crystal  space group  system  functional  remark  result
Au₄Ag₃Al  P4/mmm  neutral Al-on-Au antisite (12-fold site), supercell of 32 atoms  AM05  -  electronic density of states near the Fermi level (within about 0.4 eV) 0.275 states/eV per atom
ZrIrPt₂  P4/mmm  neutral interstitial N, supercell of 32 atoms  DFT-PBEsol  -  electronic density of states near the Fermi level (within about 0.4 eV) 0.483 states/eV per atom
NbWMo₂Se₈  Imm2  neutral Se-site vacancy (site 1 of 4), supercell of 24 atoms  r²SCAN+rVV10  doubtful: the average over energy may be far from the value at the Fermi level itself, and can even change the other way  electronic density of states near the Fermi level (within about 0.4 eV) 0.145 states/eV per atom
Ti₂Ta₂AlC₃  P3m1  N on the C site (site 2 of 6), N doping level: 4.17%  HISS  -  electronic density of states near the Fermi level (within about 0.4 eV) 0.213 states/eV per atom
Au₆Cu  P4/mmm  neutral Au-site vacancy (10-fold site), supercell of 28 atoms  DFT-HSE06  -  electronic density of states near the Fermi level (within about 0.4 eV) 0.233 states/eV per atom
C15 Laves phase TaV₂  -  Mn on the vanadium site, substituted fraction x = 1/16  DFT-HSE06  -  electronic density of states near the Fermi level (within about 0.4 eV) 0.884 states/eV per atom
LaPd8Cu4  C2/m  neutral Pd interstitial, 26-atom cell  OFR2  -  electronic density of states near the Fermi level (within about 0.4 eV) 0.697 states/eV per atom
NbW₃S₆Te₂  Cm  -  MS0  -  electronic density of states near the Fermi level (within about 0.4 eV) 0.275 states/eV per atom
Ca₂RhPd₃Ge₄  P4̄m2  -  DFT-PBEsol  -  electronic density of states near the Fermi level (within about 0.4 eV) 0.448 states/eV per atom
Sr₂MnPt₇P₃  F222  Sb on the P site (4-fold site), substituted fraction x = 1/6  r²SCAN+rVV10  -  electronic density of states near the Fermi level (within about 0.4 eV) 0.390 states/eV per atom; DOS spin polarization near E_F 8.62 %; total spin moment per cell 9.645 μB; maximum site-projected spin moment 4.369 μB
La₄BiSb₂Te  P1̄  -  DFT-r2SCAN  -  electronic density of states near the Fermi level (within about 0.4 eV) 0.334 states/eV per atom
HfCrP  P-62m  -  r²SCAN+rVV10  -  electronic density of states near the Fermi level (within about 0.4 eV) 0.627 states/eV per atom
Zr₂Ti₂As₄TeSe₃  C2  -  N12  -  electronic density of states near the Fermi level (within about 0.4 eV) 0.254 states/eV per atom
InGaAlTe4  I-4  -  DFT-HSE06  -  electronic density of states near the Fermi level (within about 0.4 eV) 0.244 states/eV per atom
HfZr₃Ti₄N₄  Pm  -  DFT-HSE06  -  electronic density of states near the Fermi level (within about 0.4 eV) 0.357 states/eV per atom
D022 VAl3  I4/mmm  Hg substituting for Al (site 2 of 2), 1 in 27  DFT-r2SCAN  -  electronic density of states near the Fermi level (within about 0.4 eV) 0.308 states/eV per atom
Zr6V5BiC2  R3m  middle pair  DFT-r2SCAN  doubtful: the cells may differ in a second way, such as a distortion that only some of them made, so their differences needn't come from the stated change  electronic density of states near the Fermi level (within about 0.4 eV) 1.022 states/eV per atom
Sr₂Ni₃AuSb₄  C222  -  DFT-HSE06  -  electronic density of states near the Fermi level (within about 0.4 eV) 0.379 states/eV per atom
ZrVB₄  P6/mmm  -  revTPSS  -  electronic density of states near the Fermi level (within about 0.4 eV) 0.338 states/eV per atom
Ba₃Cu₆SiGe₂  C2/m  -  DFT-PBEsol  -  electronic density of states near the Fermi level (within about 0.4 eV) 0.438 states/eV per atom; highest Γ-point phonon frequency of the simulation cell 331.5 cm^-1; alloy formation enthalpy from the R3̄m parent compounds BaCu₂Si and BaCu₂Ge 0.409 meV per atom
Pt₃Al  P4/mbm  Rh on the Al site, substituted fraction x = 1/8  BLYP  -  electronic density of states near the Fermi level (within about 0.4 eV) 0.811 states/eV per atom
Mg₂In₉Sn  P4/mmm  Ca on the Mg site, substituted fraction x = 1/4  optPBE-vdW  -  electronic density of states near the Fermi level (within about 0.4 eV) 0.450 states/eV per atom
CoTl₂GeO₆  R3  Sn on the Tl site (site 2 of 2), substituted fraction x = 1/8  DFT-HSE06  -  electronic density of states near the Fermi level (within about 0.4 eV) 0.042 states/eV per atom; DOS spin polarization near E_F -4.64 %; total spin moment per cell 11.96 μB; maximum site-projected spin moment 2.691 μB
Ir₈Pt  I4/mmm  neutral Ir-site vacancy (next to 11 Ir and 1 Pt), supercell of 27 atoms  DFT-r2SCAN  -  electronic density of states near the Fermi level (within about 0.4 eV) 0.971 states/eV per atom